Computed values

CdZnO2 (P3m1), (11-20) surface, 3.4 Å film
functional: DFT-PBE
electron affinity (EA): 4.41 eV

vanadium molybdenum carbide (VMoC₂) (R3̄m, #166)
functional: DFT-PBEsol
formation energy from the elements: -0.25 eV atom⁻¹

HfMoCN (P3m1, #156), Sn-for-Hf substitution (Sn_Hf), 1 in 9
functional: DFT (r2SCAN)
remark: doubtful
energy of substitution: 3.98 eV

L11 CoPt (R-3m), (11-20) surface, 8.1 Å film
functional: DFT-PBE
surface energy per unit area: 2.00 J/m2

orthorhombic tridymite (SiO₂) (C222₁, #20), (110)-oriented surface, 13.2 Å film
functional: hybrid DFT (HSE06)
theoretical band-gap energy: 3.19 eV
lab value: bulk SiO2 (phase not stated): band gap 9.0 eV (300 K)

(010)-oriented β-Ga₂Se₃ surface, 11.7 Å film
functional: DFT (LDA)
ionization energy: 5.49 eV

SbNbS₄ (P6̄m2, #187), W-for-Nb substitution (W_Nb), 25% W
functional: PBE+rVV10L
remark: doubtful
DOS near EF (about ±0.4 eV): 0.492 states/eV per atom

pyrochlore La2Ti2O7 (Fd-3m), neutral Li interstitial, 44-atom cell
functional: B3LYP
theoretical maximum gap around the Fermi energy: 3.645 eV
theoretical HOMO-LUMO gap: 1.156 eV
total magnetization of the cell: 1 Bohr magnetons
maximum atom-resolved spin moment: 0.592 Bohr magnetons
lab value: undoped La2Ti2O7 (monoclinic perovskite, P21): band gap 3.8 eV

MgZnHf₄N₆I₂ (I4/mmm, #139)
functional: PW91
theoretical band-gap energy: 0.00 eV

(001)-oriented pyrite-type CdS₂ surface, 15.7 Å film
functional: PBE+rVV10L
remark: doubtful: the k-points may have missed a band edge, or a crossing of bands
electron affinity (EA): 3.68 eV

NaMnSb (P4/nmm), (100) surface, 4.3 Å film
functional: DFT-PBEsol
remark: not the ground state
surface energy per unit area: 0.60 J/m2

(112̄0)-oriented Al₄N₃P surface (P3m1, #156), 4.9 Å film
functional: DFT (LDA)
electron affinity (EA): 3.82 eV